ordered Rb0.5K0.5NaSe (P4mm, tetragonal) by rSCAN (remark: doubtful) → hole eff. mass (directional harmonic avg.) 1.325 m₀
tetragonal bismuth(III) oxychloride (P4/nmm, tetragonal), freestanding sheet, 1 ML by r²SCAN+D3(BJ) → hole eff. mass (directional harmonic avg.) 0.791 m₀
HfTiSnS6 (R3, rhombohedral), freestanding sheet, layer count 2 by LDA → hole eff. mass (directional harmonic avg.) 0.249 m₀
V4O2H7F (P1, triclinic) by r²SCAN (remark: doubtful) → hole eff. mass (directional harmonic avg.) 1.871 m₀
CsPb2Cl5 (Immm, orthorhombic) by GGA-PBEsol → hole eff. mass (directional harmonic avg.) 1.688 m₀, arithmetic mean of the Voigt and Reuss shear moduli 10.26 GPa, aggregate Young's modulus Y (VRH) 27.06 GPa, ν (Hill average) 0.319, speed of sound (longitudinal, polycrystalline) 2.785 km/s
Li3PS2O2 (Fmm2) by PBEsol+D3(BJ) → hole eff. mass (directional harmonic avg.) 1.198 m₀
Pt3SeS5 (Cm, monoclinic) by N12-SX (remark: doubtful) → hole eff. mass (directional harmonic avg.) 1.199 m₀
Zn4Te3Se (R-3m) by r²SCAN+D3(BJ) → hole eff. mass (directional harmonic avg.) 0.367 m₀, mixing energy relative to ZnTe and ZnSe in the R-3m structure 8.272 meV per atom
BaScCuSe3 (P2_1/m, monoclinic) by GGA-PBEsol (remark: doubtful: the gap is so narrow that the bands may be inverted) → hole eff. mass (directional harmonic avg.) 0.573 m₀
ordered Cs0.5Rb0.5K2OCl (P4/m, tetragonal) by GGA-PBEsol (remark: doubtful) → hole eff. mass (directional harmonic avg.) 0.839 m₀
Cu2ZrSTe2 (C2/m, monoclinic) by GGA-PBEsol (remark: doubtful: the gap is so narrow that the bands may be inverted) → hole eff. mass (directional harmonic avg.) 0.297 m₀
ScSb3Se4Te2 (Cm, monoclinic) by r²SCAN+D3(BJ) → hole eff. mass (directional harmonic avg.) 0.841 m₀